{"formula": "AgBGeO4", "sg": "I-4, no. 82", "case": "(100) surface, film thickness 9.7 Å", "xc": "optB86b-vdW", "remark": "doubtful: it includes the strain energy of another functional's geometry", "surface energy γ [J/m2]": 1.4}
{"formula": "TlSe-type InKS2", "case": "(100) surface, film thickness 15.4 Å", "xc": "r2SCAN", "ionisation energy [eV]": 6.3}
{"formula": "IrFeO4", "sg": "I41md, no. 109", "xc": "r2SCAN", "electronic DOS in a window of about ±0.4 eV centered on the Fermi energy [states/eV per atom]": 0.403, "spin polarisation near the Fermi level [%]": 28.84, "highest spin moment of any atom [μ_B]": 3.703}
{"formula": "Al3CuPd2", "sg": "P4/mmm, no. 123", "xc": "rev-vdW-DF2", "electronic DOS in a window of about ±0.2 eV centered on the Fermi energy [states/eV per atom]": 0.281}